Calculated properties

Formula & System & Functional & Remark & C 1s binding energy (referenced to the vacuum level of the adsorbate-free surface, calibrated to one measured line) [eV] \\
\hline
(101) surface of α-cristobalite SiO$_{2}$ with a single-silanol density of 4.9 nm⁻² & C atom (in C5H13O2Si; bonded to 3 H and O; one of 2 alike) of the adsorbed product of the step O-H* + Si(nPr)(OMe)3 → O-Si(nPr)(OMe)2* + MeOH, surface concentration Γ = 0.61 nm⁻² & PBEsol ΔSCF on r²SCAN+rVV10 geometries & its lab check passed, but had no case like this; the product may have lower forms & 292.18 \\